When a Cr atom (bonded to 2 O and 2 Cl) of gaseous dichlorodioxochromium (CrO2Cl2) (isolated gas-phase molecule) is calculated with RPBE ΔSCF on r2SCAN+rVV10 geometries (remark: its calibration, in a metal, may not carry over; functionals disagree widely; less sure for a transition metal in a compound), the chromium 2p3/2 ionisation energy referred to the vacuum level and calibrated against one measured line is 586.27 eV.

We ran RPBE on adsorbed Rh cluster of size n = 6 on Ru(0001) (most favorable adsorption geometry found, cluster unreacted with the surface) (remark: the same calculation in r2SCAN+rVV10 missed its lab check; a larger cell may hold a lower, longer shape) and found that its fragmentation energy, N → 4 + 2 atoms, both fragments adsorbed is 1.07 eV.

We ran ωB97M-V//ωB97X-D3(BJ) on gaseous RuOBr4 (name: tetrabromooxoruthenium) and found that its 2S+1 (ground state) is 1.

When the reaction HfCl4 → HfCl3* + Cl* at a full inhibitor layer of (dimethylamino)trimethylsilane (bound by SiMe3(NMe2) → SiC4H12N* + CH3*; 0.9 per nm²) on adsorbate-free amorphous Al2O3 (1.11 nm² of surface per supercell) is calculated with optB88-vdW//r2SCAN+rVV10 (remark: not checked against measurements; an unconfirmed saddle; one patch of a glass that a learned potential made), the E_TS relative to the separated reactants is -1.69 eV, the activation barrier relative to the adsorbed state is 0.67 eV and the TS energy on the inhibited surface relative to that on the uninhibited surface, each at its best site is 0.73 eV.

We ran r²SCAN on interstitial sodium at an IDB*-type inversion domain boundary on the (10-10) plane of GaN [P6_3mc, #186] (q = +1) and found that its Bader charge on Na at the most stable fault site is 0.80 e, its nearest-neighbour distance of Na at the lowest-energy site in the fault is 2.171 Å, its QTAIM charge of Na at a site remote from the fault is 0.79 e and its nearest-neighbor distance of Na far from the fault is 2.131 Å.

We ran RPBE//rev-vdW-DF2 on BC_ad → B_ad + C_ad on molybdenum (321) (remark: not checked against measurements) and found that its reaction energy for separately adsorbed reactants and products is 0.54 eV.

We ran RPA+rSE@PBEsol//r2SCAN+rVV10 on aniline adsorbed on bare Ge(100), with buckled dimers (p(2×2)) (non-dissociative adsorption, θ = 0.78 nm⁻²) (remark: this method missed its lab check) and found that its binding energy to the surface (negative if bound) is -1.27 eV.

When the gas-phase ion-pair formation e⁻ + AsCl2(OtBu) → AsCl2⁻ + OtBu⁺ (rearranged) + e⁻ is calculated with r2SCAN-D4//ωB97X-D3(BJ) (remark: not checked against measurements; a ground state's spin is unsure), the E_th (thermochemical, 0 K) is 7.26 eV.

We ran HSE on the (Au_Si + F_i) complex in c-Si (charge 0, spin 1, about Cs symmetry, nucleus: Au with 5 Si at 2.41 to 2.96 Å and 1 F at 2.50 Å, part of the defect, 2.41 Å from the atom with the most spin) (remark: transition-metal guests' couplings missed their lab check; the ground state is unsure; the orbital term is left out, and may be large) and found that its isotropic hyperfine parameter a for ¹⁹⁷Au is -72.5 MHz and its ¹⁹⁷Au hyperfine anisotropy parameter (A_∥ − a_iso)/2 is -8.20 MHz.

When the band of the bend of OH bonded to Hf and Si (one mode per cell) at the reacting site after the step O-HfCl3* + H2S → O-HfCl2(SH)* + HCl (earlier: HfCl4 binds at O-H and loses Cl as HCl) on hydroxylated (101) face of α-cristobalite SiO2 with 4.9 OH nm⁻² present as single silanols (computational cell 1.6 nm² in area) is calculated with GGA-PBEsol (remark: not checked against measurements; the product may have lower forms), the infrared band strength per cell for out-of-plane polarisation is 100 km/mol.

We ran HSE on O vacancy with 2 added F atoms near the amorphous Al2O3/amorphous InGaZnO4 interface (a-InGaZnO4 side of interface 2, d = 2.5 Å) (remark: one site in one model; includes a wider rearrangement of the stack; not checked against measurements) and found that its binding energy (positive if bound) relative to 2 separate atoms of interstitial F 6.3 Å into the amorphous InGaZnO4, Fermi level at the CBM of amorphous InGaZnO4 is 1.64 eV.

We ran GGA-PBEsol on the Σ49 (9-14)[11-2] symmetric tilt grain boundary in fcc Cu (remark: not checked against measurements) and found that its work of separation is 2.96 J m⁻².

When a P4mm BaTiO3(001) slab between two RuO2-terminated SrRuO3(001) electrodes held at the same potential (17 cation layers, BaO-terminated, -3% biaxial strain, cubic perovskite SrRuO3 strained to match the film, abrupt interfaces, single domain, layers numbered from the interface the polarization points away from) is calculated with r2SCAN+rVV10 (remark: not checked against measurements), the mean cation Bader charge q_Bader in cation plane 1 is 1.57 e, the mean cation Bader charge q_Bader in cation plane 2 is 2.28 e, the mean cation Bader charge q_Bader in cation plane 3 is 1.56 e, the mean cation Bader charge q_Bader in cation plane 4 is 2.28 e, the mean cation Bader charge q_Bader in cation plane 5 is 1.56 e and the mean cation Bader charge q_Bader in cation plane 6 is 2.28 e.

We ran PBE0-D3(BJ) on a saddle from the learned potential OrbMol-v2 on the vapor-phase oxidative addition (OA) step Pt(PF3)3 + SiH4 → PtH(SiH3)(PF3)3 (remark: not checked against measurements; DFT didn't confirm this saddle) and found that its electronic energy of the transition structure in step 2 of the 2-step singlet mechanism referenced to the isolated reactants is -30.4 kJ mol⁻¹.

When an O atom (bonded to 1 In, 1 Ga and 2 Zn; 3.85 Å from the defect) at interstitial H (charge -1; as a hydroxyl; nearest metals Zn at 2.4 Å, In at 2.5 Å, In at 2.6 Å, In at 2.9 Å and In at 3.1 Å) in a-In–Ga–Zn–O with cation ratio In:Ga:Zn = 5:1:3 is calculated with HSE06 on r2SCAN geometries (remark: such values missed their lab check; a learned potential made the glass; it may ionize in a larger cell; metals trap two of the electrons, and in HSE06 such forms are almost never as stable as charge +1; includes a lasting rearrangement of the glass), the oxygen-17 quadrupolar coupling C_Q is -2.51 MHz.

We ran r2SCAN + Boltzmann transport on Si-terminated fluorite NiSi2(111) with an ordered adlayer of one O atom per primitive surface cell (termination whose next layer down is (Ni) at a depth of 0.78 Å, minimal surface unit cell) (remark: this method missed its lab check on pure metals; the layer's order was imposed; the layer has no moiré or disorder to scatter from) and found that its diffuse scattering fraction 1 - p (0 for specular scattering) is 0.527 and its (ρ_film − ρ_0)·t/2 for a thick film with two identical surfaces is 15.98 μΩ cm nm.